Calculated properties

HSE predicts that Re3Se7Br7 [P31c] has a theoretical smallest direct gap of 2.12 eV.
r²SCAN's bands with HSE06's correction to the gap (with spin-orbit coupling) gives chalcopyrite silver gallium telluride (temperature: 300, doping: 20) a theoretical E_g with SOC (negative values indicate band overlap) of 1.00 eV.
r²SCAN predicts that pyrite platinum pernitride has a G of 205 GPa and an E-modulus of 506 GPa.
r²SCAN+rVV10 predicts that Eu2Br5 [P21/m] has a volume of 31.4 Å3/atom.